Within HSE06, the Li_i-La_Hf complex in monoclinic HfO2 in P21/c (charge +2, spin 1, about C1 symmetry, nucleus: Li with 5 O at 1.80 to 2.26 Å and 3 Hf at 2.51 to 2.78 Å, part of the defect, 2.03 Å from the atom with the most spin) is found to have a principal ⁷Li hyperfine value (smallest in size) of -0.74 MHz, a principal ⁷Li hyperfine value (middle in size) of -2.24 MHz and a principal ⁷Li hyperfine value (largest in size) of -3.93 MHz.
Within HSE06, Li on Mg's site next to N on O's site in MgO in Fm-3m (charge 0, spin 1, about C2v symmetry, nucleus: Li with 5 O at 1.96 to 2.16 Å and 1 N at 2.28 Å, part of the defect, 2.28 Å from the atom with the most spin) is found to have a principal ⁷Li hyperfine value (smallest in size) of -2.36 MHz, a principal ⁷Li hyperfine value (middle in size) of -2.58 MHz and a principal ⁷Li hyperfine value (largest in size) of 4.69 MHz.